Computed values

Formula; Space group; Case; Theory; Remark; Result
the intermediate in the aqueous oxidation of the Ge-H bond of GeH(SiH3)(OH)-H (a cluster model of SiGe) by HO2⁻; -; "3 further explicit waters, etchant at 1 mol/L, multistep oxidation; at this point: adduct"; B3LYP-D4/C-PCM; -; r(Ge–H_leaving) 1.542 Å
amorphous oxide with a metal composition of In:Ga:Zn = 1:1:2; -; O atom (bonded to 2 In, 1 Ga and 1 Zn at 1.94 to 2.23 Å), pristine structure from quench run 2; r²SCAN with semicore states; "such values missed their lab check; a learned potential made the glass"; electric quadrupole coupling constant C_Q of the O-17 nucleus 3.11 MHz
substrate-free Hf0.5Zr0.5O2 film with a thickness of 2 cation layers, cut parallel to the (100) plane of the polar Pca21 crystal; -; bare slab with optimized in-plane lattice, c as the polar axis, Hf planes alternating with Zr planes, areas and positive/negative faces defined as cut; r²SCAN+rVV10; "not checked against measurements; the film left that phase as it relaxed, and what it became depends on the search"; "average bond length d_avg in cation layer 1 counted from the face on the positive side of the polarization 2.049 Å; average bond length d_avg in cation layer 2 counted from the face on the positive side of the polarization 2.049 Å"
CoSi2; Fm-3m; Cu migration by the interstitial mechanism; RPBE on r²SCAN geometries; "not checked against measurements; a lower, disordered structure isn't counted"; "migration energy for three-dimensional diffusion 2.64 eV; transition-state solution energy of Cu, highest saddle, vs. elemental bulk Cu 3.37 eV; energy cost of the true interstitial over the most stable form, where it replaces a host atom on its site 0.20 eV; interstitial migration energy Em along a path that never takes a substitutional site 3.79 eV"
reaction 9/2 [Cu(Me-amd)]2(g) + 9 [Al(CH3)2Cl]2(g) → Cu9Al4(s) + 9 Al(Me-amd)Cl2(g) + 5 Al(CH3)3(g) + 21 CH3(g); -; Me-amd: N,N'-dimethylacetamidinate; RPBE//rev-vdW-DF2; this method missed its lab check, putting depositions too far uphill; "electronic contribution to the reaction energy 25.45 eV; ΔG_rxn (200 °C, each gas at 1 bar) 6.60 eV; ΔG_rxn (300 °C, each gas at 1 bar) 3.15 eV; ΔG_rxn (400 °C, each gas at 1 bar) -0.25 eV"
amorphous Ga-Zn oxide (Ga:Zn = 1:1); -; "O atom (bonded to 2 Ga and 1 Zn; 3.18 Å from the defect) at an O vacancy holding one H (charge +1; as H on metal; the missing O was bonded to 3 Ga; nearest metals Ga at 1.7 Å, Ga at 2.0 Å, Ga at 2.7 Å, Zn at 3.2 Å and Zn at 3.2 Å)"; LAK on r²SCAN geometries; "such values missed their lab check; a learned potential made the glass"; electric quadrupole coupling constant C_Q of the O-17 nucleus 4.34 MHz
bond scission of adsorbed MoO2 that gives MoO* and O* on molybdenum (111); -; -; optB88-vdW//rev-vdW-DF2; this method puts whole depositions too far uphill; ΔE_rxn (species adsorbed separately) 0.49 eV
amorphous oxide with a metal composition of In:Ga:Zn = 2:1:1; -; "In atom (bonded to 5 O; to 6 O without the defect; 2.07 Å from the defect) at an O vacancy (charge 0; the missing O was bonded to 1 In, 1 Ga and 1 Zn; nearest metals Zn at 1.5 Å, Ga at 1.7 Å, In at 2.1 Å, Ga at 2.9 Å and Zn at 3.5 Å)"; DFT-r2SCAN; "not checked against measurements; a learned potential made the glass; with the core hole its sign may differ"; "initial-state In 1s binding energy relative to the average for indium in the defect-free film -0.19 eV; defect-induced initial-state shift in the In 1s binding energy of the same atom 0.49 eV"